Simulation summary

We ran DFT-PBE on S substituting for P in Zn2PBr (R3m) (under +1% of biaxial strain in the (0001) plane (on the ordered crystal's own axes), 1 in 7) and found that its substitution energy E_sub is -0.25 eV. We ran AM05 on substitutional Al on the Zn site (Al_Zn) (site 1 of 2) in ordered Mg0.25Zn0.75O (Amm2, no. 38) (1/12 substitution) (remark: doubtful: it includes the strain energy of another functional's geometry) and found that its substitution energy E_sub is -2.25 eV. We ran DFT-PBE on substitutional Sb on the Ge site (Sb_Ge) (next to 4 Si) in Ge3Si2Sn (P3m1, no. 156) (1/12 substitution) and found that its substitution energy E_sub is 0.72 eV. We ran SevenNet-l3i5+D3(BJ) (machine-learned potential) on Cl substituting for O (next to 3 Sn) in ZrSnO4 (P-3m1) (1 in 16) and found that its substitution energy E_sub is 1.65 eV. We ran PBE+D3(BJ) on substitutional W on the Mo site (W_Mo) in 2H-molybdenum disulfide (P6_3/mmc, no. 194) (biaxial ε∥ = +0.75% on (0001), doping level 1/8) and found that its substitution energy E_sub is 0.14 eV. We ran PBE+D3(BJ) on substitutional Mg on the Na site (Mg_Na) in antifluorite sodium oxide (1/32 substitution) and found that its substitution energy E_sub is -0.45 eV. We ran DFT-PBEsol on Sb substituting for Sn in Si2GeSn (P-6m2) (1 in 8) and found that its substitution energy E_sub is 0.43 eV. When substitutional P on the Se site (P_Se) (site 1 of 2) in MoSSe (P-6m2, no. 187) (1/12 substitution) is calculated with DFT (LDA) (remark: doubtful: it includes the strain energy of another functional's geometry), the substitution energy E_sub is 1.13 eV. We ran MACE-MPA-0 (machine-learned potential) on substitutional S on the Te site (S_Te) in ordered Cd0.75Hg0.25Te (P-43m, no. 215) (1/16 substitution) and found that its substitution energy E_sub is -0.04 eV. We ran rev-vdW-DF2 on substitutional Br on the Te site (Br_Te) (next to 3 Ta) in MoSe2TaTe2 (P3m1, no. 156) (1/8 substitution) and found that its substitution energy E_sub is -1.35 eV. When Ta substituting for Zr (next to 3 C and 3 N) in Zr3CN2 (P-3m1) (1 in 12) is calculated with SevenNet-0 (machine-learned potential), the substitution energy E_sub is 0.86 eV. When substitutional Fe on the Pt site (Fe_Pt) in vacancy-ordered double perovskite cesium platinum iodide (1/4 substitution) is calculated with DFT-PBEsol, the substitution energy E_sub is 0.87 eV. When substitutional Si on the B site (Si_B) (next to 4 Hf and 2 Ta) in B2HfTa (P4/mmm, no. 123) (1/16 substitution) is calculated with DFT-PBEsol (remark: doubtful), the substitution energy E_sub is 1.12 eV. When Sb substituting for Si in TiTaSi2 (Immm) (under +1% of biaxial strain in the (010) plane (on the ordered crystal's own axes), 1 in 16) is calculated with DFT-PBEsol (remark: doubtful: it includes the strain energy of another functional's geometry), the substitution energy E_sub is 1.29 eV. We ran SevenNet-l3i5 (machine-learned potential) on substitutional Bi on the Nb site (Bi_Nb) in CHfNNb (R3m, no. 160) (1/7 substitution) and found that its substitution energy E_sub is 6.10 eV. When substitutional Ta on the Mo site (Ta_Mo) in hexagonal molybdenum disilicide (1/9 substitution) is calculated with DFT-PBE, the substitution energy E_sub is 0.10 eV. When substitutional Sn on the Al site (Sn_Al) in B2 cobalt aluminide (1/16 substitution) is calculated with DFT-PBE (remark: doubtful: it includes the strain energy of another functional's geometry), the substitution energy E_sub is 2.28 eV. When substitutional C on the N site (C_N) in AsGaInN (R3m, no. 160) (1/7 substitution) is calculated with PBE+D3(BJ) (remark: doubtful: it includes the strain energy of another functional's geometry), the substitution energy E_sub is 1.78 eV. When substitutional Bi on the Se site (Bi_Se) in 1T-hafnium diselenide (1/18 substitution) is calculated with DFT (LDA) (remark: doubtful: it includes the strain energy of another functional's geometry), the substitution energy E_sub is 2.61 eV. We ran MACE-MPA-0 (machine-learned potential) on substitutional O on the N site (O_N) (next to 3 Al and 1 Ga) in AlGa3N2P2 (P3m1, no. 156) (1/8 substitution) and found that its substitution energy E_sub is -2.06 eV. When substitutional P on the Se site (P_Se) (site 4 of 4) in NbSe4W (P-3m1, no. 164) (1/24 substitution) is calculated with DFT-PBE (remark: doubtful: it includes the strain energy of another functional's geometry), the substitution energy E_sub is 1.30 eV. When Rb substituting for K in KO<sub>3</sub>Br (No. 160) (substituted fraction x = 1/7) is calculated with AM05 (remark: doubtful: it includes the strain energy of another functional's geometry), the substitution energy E_sub is -0.02 eV. We ran PET-OMAD-S (machine-learned potential) on substitutional Ge on the As site (Ge_As) in ordered InAs0.75P0.25 (P-43m, no. 215) (1/12 substitution) and found that its substitution energy E_sub is 1.08 eV. We ran DFT (LDA) on substitutional Zn on the In site (Zn_In) in InNTi2 MAX phase (1/8 substitution) (remark: doubtful: it includes the strain energy of another functional's geometry) and found that its substitution energy E_sub is 0.16 eV.